When AlLiS₂ [P4̄m2] is calculated with r²SCAN+rVV10, the cell volume per atom is 19.3 Å^3/atom. We ran r2SCAN on CuBe2P2N5 [Cmc21] and found that its cell volume per atom is 8.5 Å^3/atom. We ran r2SCAN on PdCdLa₂O₆ [P2₁/c] and found that its cell volume per atom is 13.6 Å^3/atom. When Ni16CoSi7O32 [P1] is calculated with r²SCAN+U, the cell volume per atom is 10.1 Å^3/atom.